Computed values

Compound	Space group	System	Functional	Remark	Result
Al$_5$P$_4$As	I$\bar{4}$m2, no. 119	-	r2SCAN meta-GGA	doubtful	m$_e$* 0.34 mₑ
CaSb$_2$SnO$_6$	R3, no. 146	+1.5% shear, axes [1$\bar{1}$00] and [0001]	r2SCAN meta-GGA	-	lowest optical-branch frequency at the BZ center (negative for an imaginary mode) 35.83 1/cm; mean electronic dielectric constant ε$_∞$ 3.765; polarization-averaged long-wavelength refractive index 1.940
HfTaNbC$_3$	Imm2, no. 44	uniaxial [100] strain of -0.5%	HSE06 hybrid DFT	-	N(E) within ~0.2 eV of E$_F$ 0.245 states/eV per atom; energy relative to the unstrained structure 0.457 meV/atom; uniaxial stress σ (positive in tension) -2.677 GPa
Cd$_4$SnSiO$_8$	I$\bar{4}$, no. 82	with the lattice vectors of Zn$_4$SnSiO$_8$	HSE06 hybrid DFT	-	calculated bandgap energy 2.4 eV